DFT results

- MgZn2SSe2 [No. 164]: PBE min. optical phonon freq. at Γ (imag. as negative) -107.5 cm-1
- collapsed tetragonal CaFe2As2, (110)-plane biaxial strain: -0.8%: PET-OMat-S (machine-learned potential) min. optical phonon freq. at Γ (imag. as negative) 150.3 cm-1
- zinc-blende AlP [No. 216], (110)-plane biaxial strain: +2.4%: PET-MAD-S 1.6 (machine-learned potential) min. optical phonon freq. at Γ (imag. as negative) 408.6 cm-1
- LaBiAl2O6 [I-42m]: SevenNet-0 (machine-learned potential) min. optical phonon freq. at Γ (imag. as negative) -138.1 cm-1
- W3ReSe8 (tungsten rhenium selenide) [No. 187]: PBE+D3(BJ) min. optical phonon freq. at Γ (imag. as negative) 18.87 cm-1
- TiO2 (titanium oxide) [No. 136], keeping the SnO2 lattice: PBE min. optical phonon freq. at Γ (imag. as negative) -332.9 cm-1
- H2CdGeO4 [Pm]: SevenNet-l3i5 (machine-learned potential) min. optical phonon freq. at Γ (imag. as negative) 101.3 cm-1
- SrSn2Sb2 (strontium tin antimonide) [No. 164]: SevenNet-l3i5 (machine-learned potential) min. optical phonon freq. at Γ (imag. as negative) 47.21 cm-1
- SrGaSnH (strontium gallium tin hydride) [No. 156]: PBE min. optical phonon freq. at Γ (imag. as negative) 96.53 cm-1
- ZnTlInO4 (zinc thallium indium oxide) [No. 160]: PBE min. optical phonon freq. at Γ (imag. as negative) 59.55 cm-1
- Ba2CuS3 (barium copper sulfide) [No. 174]: PET-OMat-S (machine-learned potential) min. optical phonon freq. at Γ (imag. as negative) -27.99 cm-1
- CuAu-ordered InGaSb2 [No. 115], (001)-plane biaxial strain: +0.5%: PBE+D3(BJ) min. optical phonon freq. at Γ (imag. as negative) 38.83 cm-1
- TiIrO4 [Cmmm], +1% uniaxial strain along [001]: MACE-MPA-0 (machine-learned potential) min. optical phonon freq. at Γ (imag. as negative) -181.8 cm-1
- intermetallic HfZr [No. 187], (0001)-plane biaxial strain: +2%, cell clamped out of plane: SevenNet-l3i5 (machine-learned potential) min. optical phonon freq. at Γ (imag. as negative) 67.92 cm-1
- MgPbSSe [No. 160]: PBEsol min. optical phonon freq. at Γ (imag. as negative) 74.26 cm-1
- cubic perovskite CsCaCl3: LDA min. optical phonon freq. at Γ (imag. as negative) 49.98 cm-1